{"formula": "intermediate structure along the reaction coordinate for gas-phase HCHO addition to MoO₂Br₂ yielding Mo(HCOO)(OH)Br₂", "case": "singlet, whose only reacting bonds are the old H-C and the new C-O", "xc": "ωB97X-D3(BJ)", "entropy minus the summed entropies of the isolated reactants, all at 1 bar and 298 K [J/(mol K)]": -169.3, "additional inter-reactant Mo–O bond distance [angstrom]": 1.96, "Mo-O Mayer bond order (extra bond between the reactants)": 0.91, "Hirshfeld charge of the first reactant fragment [e]": 0.10}
{"formula": "gas-phase reaction SiCl2(CH3)2 → SiClCH3 + CH3Cl", "xc": "rev-vdW-DF2//PBE0-D3(BJ)", "remark": "not checked against measurements", "ΔrH(298 K) [kJ mol⁻¹]": 342.5}
{"formula": "Si(100) (2×1) reconstructed surface with every dimer atom capped by one H", "case": "reaction MoOF4 → MoOF3* + F* (opening one of the surface's Si-Si bonds), 1.18 nm² supercell, gas pressure 10 Pa", "xc": "transition-state theory on r2SCAN+rVV10", "remark": "this method missed its lab check on sticking probabilities; a lower path may exist; a spin crossing wasn't calculated; a structure isn't fully relaxed; an electron probably moves on adsorption; the product can fall back, so it assumes a further step that takes 1 s; with estimated vibrations", "log10 of the net rate per site in s⁻¹ at 150 °C, for this reaction in the absence of competing ones": -8.7, "log10 of the net rate per site in s⁻¹ at 250 °C, for this reaction in the absence of competing ones": -9.1, "log10 of the net rate per site in s⁻¹ at 350 °C, for this reaction in the absence of competing ones": -9.6, "log10 of the net rate per site in s⁻¹ at 450 °C, for this reaction in the absence of competing ones": -10.1}
{"formula": "amorphous InGaZnO4 (cooled at 3 K/ps)", "case": "Zn atom (bonded to 4 O; 3.83 Å from the defect) at an O vacancy holding one H (charge -1; as H on metal; the missing O was bonded to 2 Ga and 1 Zn; nearest metals Ga at 1.6 Å, Zn at 1.7 Å, Ga at 2.1 Å, Ga at 3.1 Å and Zn at 3.5 Å)", "xc": "LAK on r2SCAN geometries", "remark": "such values missed their lab check; a learned potential made the glass; it may ionize in a larger cell; metals trap two of the electrons, and in HSE06 such forms are almost never as stable as charge +1", "⁶⁷Zn C_Q [MHz]": 36.8}
{"formula": "diamond-cubic Ge", "sg": "Fd-3m", "case": "S on Ge's site next to interstitial O, at the measured lattice, charge 0, atom: O with 2 Ge at 1.77 to 1.81 Å, part of the defect", "xc": "HSE06 ΔSCF on r2SCAN geometries", "remark": "such values missed their lab check; one k-point can split like atoms by about 0.3 eV", "O 1s XPS chemical shift vs. interstitial O (q = 0) [eV]": 0.31}
{"formula": "bare C54-TiSi2(001)", "case": "reaction Ru(dmbd)(CO)3 → Ru(dmbd)(CO)2* + CO* (Ru(dmbd)(CO)3 = tricarbonyl(2,3-dimethylbutadiene)ruthenium), 1.57 nm² cell, gas at 10 Pa", "xc": "transition-state theory on rev-vdW-DF2//r2SCAN+rVV10", "remark": "this method missed its lab check on sticking probabilities; other bonds change too; the product can fall back, so it assumes a further step that takes 1 s; the slab has a lower form", "log10 of the net rate per site in s⁻¹ at 150 °C, for this reaction in the absence of competing ones": -0.1, "log10 of the net rate per site in s⁻¹ at 250 °C, for this reaction in the absence of competing ones": -0.3, "log10 of the net rate per site in s⁻¹ at 350 °C, for this reaction in the absence of competing ones": -0.4, "log10 of the net rate per site in s⁻¹ at 450 °C, for this reaction in the absence of competing ones": -0.4}
{"formula": "NH-covered Al/Co-terminated CoAl(110)", "case": "in-plane cell area 0.91 nm²", "xc": "optB88-vdW//rev-vdW-DF2", "remark": "not checked against measurements", "ΔEf per adsorbate at 1.1 nm^-2 vs. NH₃(g) and H₂(g), mean [eV]": -0.55, "ΔEf per adsorbate at 4.4 nm^-2 vs. NH₃(g) and H₂(g), mean [eV]": -0.61, "ΔEf per adsorbate at 6.6 nm^-2 vs. NH₃(g) and H₂(g), mean [eV]": -0.56, "ΔEf per adsorbate at 8.8 nm^-2 vs. NH₃(g) and H₂(g), mean [eV]": -0.45, "ΔEf per adsorbate at 14.3 nm^-2 vs. NH₃(g) and H₂(g), mean [eV]": 0.12}
{"formula": "atomic chlorine adsorbate on unpassivated ZrN(100)", "case": "adsorbate density 0.73 nm^-2", "xc": "r2SCAN+rVV10", "remark": "the program warned about an electronic state", "adsorbate net charge from Bader analysis [e]": -0.77, "adsorbate-induced work-function shift, Δφ [eV]": 0.70, "absolute value of the Hirshfeld magnetic moment on the adsorbate [Bohr magnetons]": 0.00}
{"formula": "amorphous mixed oxide of indium, gallium and zinc in the atomic proportions 1:1:2", "case": "O atom (neighbours Ga at 1.87 Å (which has 4 O), Zn at 1.96 Å (4 O), Zn at 1.99 Å (4 O), Zn at 2.12 Å (4 O); 3.94 Å from the defect) at an O vacancy (charge +2; the missing O was bonded to 2 In and 2 Zn; nearest metals In at 2.0 Å, Zn at 2.4 Å, In at 2.5 Å, Zn at 3.2 Å and Zn at 3.3 Å)", "xc": "r2SCAN ΔSCF", "remark": "not checked against measurements; a learned potential made the glass; includes a lasting rearrangement of the glass; without the cell's charged background, about 0.2 eV higher per unit of positive charge", "O 1s core-level binding energy shift relative to the O average in the defect-free film [eV]": 0.83}
{"formula": "amorphous TiO2 with 4.1 OH per nm²", "case": "reaction O-H* + HfCl4 → O-HfCl3* + HCl at a full inhibitor layer of bis(dimethylamino)dimethylsilane (bound by SiMe2(NMe2)2 + H* → SiC4H12N* + C2H7N; 2.0 per nm²), 1.46 nm² cell, gas at 10 Pa", "xc": "transition-state theory on HSE06-D3(BJ)//r2SCAN+rVV10", "remark": "not checked against measurements; from a constrained structure, not a true saddle; one patch of a glass that a learned potential made; the products lie above the transition state; the separated products may be too high; with estimated vibrations", "log10 of the net rate per site in s⁻¹ at 150 °C, for this reaction in the absence of competing ones": 3.3, "log10 of the net rate per site in s⁻¹ at 250 °C, for this reaction in the absence of competing ones": 4.1, "log10 of the net rate per site in s⁻¹ at 350 °C, for this reaction in the absence of competing ones": 4.0}
{"formula": "A-type La₂O₃", "case": "interstitial H atom (Hᵢ), lowest-energy structure on the migration pathway", "xc": "r2SCAN", "remark": "not checked against measurements", "charge-state -1 relaxation volume, Fermi level pinned to the valence band edge [Å^3]": 2.7, "Ω_rel for q = -1 with EF at the conduction-band minimum [Å^3]": 2.4}
{"formula": "isolated Ru atom dissolved in a-SiO₂ (OH:Si = 1:6)", "case": "charge q = +2, EF − E_VBM = Eg/2, mean of the per-cell minimum-energy sites", "xc": "r2SCAN+rVV10 on r2SCAN geometries", "remark": "not checked against measurements; the glass is a bond-switching model", "dissolution energy relative to bulk Ru [eV]": 5.54, "E_sol (ref. free Ru atom) [eV]": -1.13}
{"formula": "pseudomorphic Cu on graphene", "xc": "rev-vdW-DF2", "remark": "the same calculation in r2SCAN+rVV10 missed its lab check on wetting", "ΔEf (ML 1) per atom vs. unstrained bulk metal, negative for wetting [eV]": 0.76, "differential formation energy per atom of monolayer 2 (reference: unstrained bulk metal) [eV]": 0.19, "differential formation energy per atom of monolayer 3 (reference: unstrained bulk metal) [eV]": 0.03, "Δγ = (EML/sub − E_sub − N E_bulk)/A [J/m2]": 2.31, "first-layer binding energy per atom with respect to isolated gas-phase atoms (positive if bound) [eV]": 2.84}
{"formula": "Rh on Ti's site in amorphous Ti42C17N41", "case": "mean over sites", "xc": "PBEsol on r2SCAN geometries", "remark": "not checked against measurements; a learned potential made the glass; sites were chosen for an easy hop of the host's atom", "vacancy binding energy, Eb, with a neighbouring Ti vacancy (positive if attractive) [eV]": 0.00, "Em (hop into adjacent Ti vacancy) [eV]": 0.98, "activation energy of the vacancy hop relative to that of Ti itself (difference in barriers minus vacancy binding) [eV]": -0.20}
{"formula": "interstitial H near the Si₀.₇₅Ge₀.₂₅/Si(001) interface, with the Si₀.₇₅Ge₀.₂₅ pseudomorphic", "case": "6.8 Å into Si from interface 1, 2 Si bonds at q = +1, 1 Si bonds at q = -1", "xc": "TASK", "remark": "one site in one model; the same calculation in HSE06 missed its lab check", "ε(+1/-1) − E_VBM, Si₀.₇₅Ge₀.₂₅ [eV]": 0.40}
{"formula": "indium zinc oxide (amorphous, 1 In per 3 Zn)", "case": "metal with a share of the trapped electrons at an O vacancy holding one H (charge -1; with two electrons trapped on metals)", "xc": "LAK on r2SCAN geometries", "remark": "such values missed their lab check; a learned potential made the glass; most sites may ionize in a larger cell; some sites include a lasting rearrangement of the glass; most sites are probably less stable than at charge +1", "magnitude of the ⁶⁷Zn quadrupole coupling constant C_Q, averaged over 10 sites where the metal is Zn [MHz]": 28.7, "minimum magnitude of the ⁶⁷Zn quadrupolar coupling constant C_Q over 10 sites where that atom is Zn [MHz]": 15.2, "⁶⁷Zn NMR quadrupolar coupling magnitude abs(C_Q), highest of 10 Zn sites [MHz]": 45.0, "site-to-site variation in the absolute ⁶⁷Zn quadrupole coupling constant C_Q (1σ, 10 zinc sites) [MHz]": 11.5, "size of the quadrupole coupling C_Q of ⁶⁷Zn (mean over the 4 sites where it's bonded to 2 O) [MHz]": 41.1, "size of the quadrupole coupling C_Q of ⁶⁷Zn (mean over the 6 sites where it's bonded to 3 O) [MHz]": 20.4}